Computed values

formula, space group, case, functional, remark, surface formation energy [J m⁻²]
AgCu, #129, "(110)-oriented surface, 7.9 Å thin film", PET-OMAD-S (machine-learned potential), -, 1.3
VWCN, #160, "(11-20)-oriented surface, 7.5 Å thin film", DFT-PBE, doubtful: it includes the strain energy of another functional's geometry, 2.3